When Zn4MgSe3Te2 (space group #160) is calculated with r²SCAN, the E_form is -0.82 eV atom⁻¹.

When Sc3TaN4 (space group Cmmm) is calculated with PET-OMAD-S (machine-learned potential), the E_form is -1.98 eV atom⁻¹.